At the r²SCAN level, Cs₇Nb(SO₄)₆ (R-3) shows an electrons per atom (filled shells, Cs 5p) of 6.0, a band centre from the valence band top (filled shells, Cs 5p) of -5.76 eV, an electrons per atom (filled shells, Nb 4d) of 2.6, a band centre from the valence band top (filled shells, Nb 4d) of -4.79 eV, an electrons per atom (filled shells, S 3p) of 1.2 and a band centre from the valence band top (filled shells, S 3p) of -5.72 eV.
According to r²SCAN+rVV10, C17H11Cl2N3Zn (P-1) has an electrons per atom (filled shells, Zn 3d) of 10, a band centre from the valence band top (filled shells, Zn 3d) of -5.35 eV, an electrons per atom (filled shells, C 2p) of 2.7, a band centre from the valence band top (filled shells, C 2p) of -5.16 eV, an electrons per atom (filled shells, N 2p) of 3.6 and a band centre from the valence band top (filled shells, N 2p) of -4.54 eV.
According to r²SCAN, BiAlO4 (Cmmm) has an electrons per atom (filled shells, O 2p) of 5.0 and a band centre from the valence band top (filled shells, O 2p) of -2.73 eV.
At the r²SCAN level, SrAgP₂O₇ (P2₁/c) shows an electrons per atom (filled shells, Ag 4d) of 9.4, a band centre from the valence band top (filled shells, Ag 4d) of -2.75 eV, an electrons per atom (filled shells, P 3p) of 1.1, a band centre from the valence band top (filled shells, P 3p) of -5.68 eV, an electrons per atom (filled shells, O 2p) of 5.0 and a band centre from the valence band top (filled shells, O 2p) of -3.35 eV.
At the r²SCAN level, RbAlO₂ (rubidium aluminate) (Fd-3m) shows an electrons per atom (filled shells, Rb 4p) of 5.9, a band centre from the valence band top (filled shells, Rb 4p) of -10.42 eV, an electrons per atom (filled shells, Al 3p) of 0.8, a band centre from the valence band top (filled shells, Al 3p) of -2.98 eV, an electrons per atom (filled shells, O 2p) of 5.3 and a band centre from the valence band top (filled shells, O 2p) of -1.96 eV.
According to r²SCAN, La₂RuZnC (P4/mmm) has an electrons per atom (filled shells, La 5d) of 2.3, a band centre from the Fermi level (filled shells, La 5d) of -2.05 eV, an electrons per atom (filled shells, La 4f) of 0.2, a band centre from the Fermi level (filled shells, La 4f) of -1.64 eV, an electrons per atom (filled shells, Ru 4d) of 7.1 and a band centre from the Fermi level (filled shells, Ru 4d) of -2.25 eV.
At the r²SCAN+rVV10 level, Ag₃Br₃Cl₂ (Cm) shows an electrons per atom (filled shells, Ag 4d) of 9.7, a band centre from the Fermi level (filled shells, Ag 4d) of -3.18 eV, an electrons per atom (filled shells, Br 4p) of 5.4, a band centre from the Fermi level (filled shells, Br 4p) of -2.64 eV, an electrons per atom (filled shells, Cl 3p) of 5.5 and a band centre from the Fermi level (filled shells, Cl 3p) of -2.76 eV.
At the r²SCAN level, CoPdSn₄ (P4/mmm) shows an electrons per atom (filled shells, Co 3d) of 8.1, a band centre from the Fermi level (filled shells, Co 3d) of -1.57 eV, an electrons per atom (filled shells, Pd 4d) of 9.3, a band centre from the Fermi level (filled shells, Pd 4d) of -3.98 eV, an electrons per atom (filled shells, Sn 5s) of 1.4 and a band centre from the Fermi level (filled shells, Sn 5s) of -7.71 eV.